{"formula": "Zr2AuC", "sg": "Cmcm", "case": "(001) surface, 4.7 Å film", "xc": "HSE06 hybrid DFT", "remark": "doubtful: it includes the strain energy of another functional's geometry", "surface energy [J/m²]": 1.59}